{"compound": "orthorhombic TiRu3O8", "space_group": "#71", "system": "T = 300 K", "method": "r²SCAN", "Λ_median of heat-carrying phonons [nm]": 60, "median group velocity of heat-carrying phonons [km s⁻¹]": 3.9, "median τ_ph (heat carriers) [ps]": 13}
{"compound": "monoclinic Ba5CaTe6", "space_group": "#12", "system": "T = 300 K", "method": "r²SCAN+rVV10", "Λ_median of heat-carrying phonons [nm]": 30, "median group velocity of heat-carrying phonons [km s⁻¹]": 1.6, "median τ_ph (heat carriers) [ps]": 16}
{"compound": "monoclinic AgCoF5", "space_group": "#15", "system": "T = 300 K", "method": "r²SCAN+U", "Λ_median of heat-carrying phonons [nm]": 3.1, "median group velocity of heat-carrying phonons [km s⁻¹]": 2.1, "median τ_ph (heat carriers) [ps]": 1.5}
{"compound": "SrRuO3", "space_group": "Pnma", "system": "at 300 K", "method": "r²SCAN", "Λ_median of heat-carrying phonons [nm]": 16, "median group velocity of heat-carrying phonons [km s⁻¹]": 3.0, "median τ_ph (heat carriers) [ps]": 5.1}
{"compound": "cubic Eu2FeH6", "space_group": "#225", "system": "T = 300 K", "method": "r²SCAN", "Λ_median of heat-carrying phonons [nm]": 100, "median group velocity of heat-carrying phonons [km s⁻¹]": 2.3, "median τ_ph (heat carriers) [ps]": 43}
{"compound": "monoclinic SrHfTe3", "space_group": "#12", "system": "T = 300 K", "method": "r²SCAN+rVV10", "Λ_median of heat-carrying phonons [nm]": 25, "median group velocity of heat-carrying phonons [km s⁻¹]": 1.5, "median τ_ph (heat carriers) [ps]": 16}
{"compound": "monoclinic ErAgW2O8", "space_group": "#12", "system": "T = 600 K", "method": "r²SCAN", "Λ_median of heat-carrying phonons [nm]": 1.9, "median group velocity of heat-carrying phonons [km s⁻¹]": 1.9, "median τ_ph (heat carriers) [ps]": 1.3}
{"compound": "monoclinic CrW2Te2Se4", "space_group": "#7", "system": "T = 600 K", "method": "r²SCAN+rVV10", "Λ_median of heat-carrying phonons [nm]": 49, "median group velocity of heat-carrying phonons [km s⁻¹]": 2.4, "median τ_ph (heat carriers) [ps]": 19}
{"compound": "tetragonal MgBeSi2P4", "space_group": "#82", "system": "T = 300 K", "method": "r²SCAN", "Λ_median of heat-carrying phonons [nm]": 210, "median group velocity of heat-carrying phonons [km s⁻¹]": 4.1, "median τ_ph (heat carriers) [ps]": 45}
{"compound": "alpha-Si3N4", "space_group": "#159", "system": "T = 300 K", "method": "r²SCAN", "Λ_median of heat-carrying phonons [nm]": 660, "median group velocity of heat-carrying phonons [km s⁻¹]": 6.3, "median τ_ph (heat carriers) [ps]": 92}
{"compound": "GaAl2Sb3", "space_group": "Cc", "system": "at 600 K", "method": "r²SCAN+rVV10", "Λ_median of heat-carrying phonons [nm]": 520, "median group velocity of heat-carrying phonons [km s⁻¹]": 2.5, "median τ_ph (heat carriers) [ps]": 210}
{"compound": "monoclinic La3ONSe2", "space_group": "#12", "system": "T = 300 K", "method": "r²SCAN", "Λ_median of heat-carrying phonons [nm]": 22, "median group velocity of heat-carrying phonons [km s⁻¹]": 2.1, "median τ_ph (heat carriers) [ps]": 9.9}
{"compound": "1T-PtS2", "space_group": "#164", "system": "T = 600 K", "method": "r²SCAN+rVV10", "Λ_median of heat-carrying phonons [nm]": 84, "median group velocity of heat-carrying phonons [km s⁻¹]": 3.1, "median τ_ph (heat carriers) [ps]": 20}
{"compound": "Li4Al3Ge3O12I sodalite", "system": "T = 600 K", "method": "r²SCAN", "Λ_median of heat-carrying phonons [nm]": 45, "median group velocity of heat-carrying phonons [km s⁻¹]": 2.6, "median τ_ph (heat carriers) [ps]": 12}
{"compound": "hexagonal CrBe2", "space_group": "#194", "system": "T = 300 K", "method": "r²SCAN", "Λ_median of heat-carrying phonons [nm]": 140, "median group velocity of heat-carrying phonons [km s⁻¹]": 5.7, "median τ_ph (heat carriers) [ps]": 25}
{"compound": "cubic Y2O3", "space_group": "Ia-3", "system": "at 300 K", "method": "r²SCAN", "Λ_median of heat-carrying phonons [nm]": 130, "median group velocity of heat-carrying phonons [km s⁻¹]": 3.4, "median τ_ph (heat carriers) [ps]": 30}